First-principles data

1. monoclinic zirconium(IV) oxide, complex formed by a hafnium substitutional on zirconium and an aluminum substitutional on zirconium (Hf_Zr–Al_Zr): PBE0 (remark: the host may rearrange around Al_Zr–Hf_Zr(+1); the host may rearrange around Al_Zr(+1)) pair binding energy (energy cost of separating the pair) for (Al_Zr–Hf_Zr)• formed from Al_Zr• + Hf_Zr× 0.01 eV
2. CGeV2 MAX phase, (10-10) slab, outermost layer Ge (out of V2Ge), subsurface 2 V (out of V2Ge) and 2 C: r²SCAN mean tensile surface stress (τ_11 + τ_22)/2 2.3 N/m
3. tetragonal La3Ni4O2P4 [I4/mmm], (1013) slab, outermost layer NiP (out of Ni2P2O), subsurface NiP (out of Ni2P2O), La, NiP (out of Ni2P2O), NiP (out of Ni2P2O), La, Ni2P2 (out of Ni2P2O), Ni2P2 (out of Ni2P2O) and La and, on the other side, outermost layer La, subsurface O (out of Ni2P2O), O (out of Ni2P2O), La, La, NiPO (out of Ni2P2O), NiPO (out of Ni2P2O), La, La, NiPO (out of Ni2P2O), NiPO (out of Ni2P2O) and La: r²SCAN average of the principal surface stresses (mean of both faces, tension positive) 0.7 N/m
4. tetragonal barium metatitanate: r²SCAN heat of formation -3.4 eV/atom [observed: formation enthalpy = -1659.8 kJ/mol (298 K)]
5. monoclinic BrNd3S8Si2 [C2/c], (001) slab, outermost layer Si, subsurface S, from the bulk band edges: HSE06 (remark: 4f levels left out) electron affinity χ 3.1 eV
6. wurtzite GaN [P63mc], B on Ga's site next to S on N's site: HSE06 pair binding energy (energy cost of separating the pair) for Fermi energy at the valence band edge 0.76 eV, pair binding energy (energy cost of separating the pair) for Fermi energy at mid-gap 0.80 eV, pair binding energy (energy cost of separating the pair) for Fermi energy at the conduction band edge 0.80 eV, pair binding energy (energy cost of separating the pair) for neutral defects 0.80 eV
7. Cd3ZnO4 [Pmn21], (010) surface, ending in O over CdZnO: r²SCAN position of filled surface states above the valence band edge 0.27 eV, mean tensile surface stress (τ_11 + τ_22)/2 -1.2 N/m
8. 3C-SiC [F-43m], In on Si's site: r2SCAN with HSE06 band edges (remark: further charges may be stable) (0/1-) acceptor level above the valence band 0.59 eV, (0/1-) acceptor level below the conduction band 1.64 eV
9. monoclinic indium gallium zinc oxide (InGaZnO4) [P2/m], complex formed by a nitrogen substitutional on oxygen and an aluminum substitutional on zinc (N_O–Al_Zn), ordered mixed crystal: r²SCAN metastable (4+/3+) transition level above the valence band -0.81 eV, metastable (3+/2+) triple donor level above the valence band -0.55 eV, metastable (2+/1+) double donor level above the valence band -0.67 eV
10. orthorhombic BaO3Sr2 [Immm], (103) slab, outermost layer BaO3Sr2, subsurface BaO3Sr2, from the bulk band edges: r²SCAN electron affinity χ 0.5 eV
11. In2Si2O7 [C2/m], P on Si's site: HSE06 (1+/0) donor level above the valence band 4.64 eV, (1+/0) donor level below the conduction band 0.07 eV
12. orthorhombic AuCa2Zn [Amm2], (001) slab, outermost layer Ca, subsurface Zn: r²SCAN E_vac − E_F 2.7 eV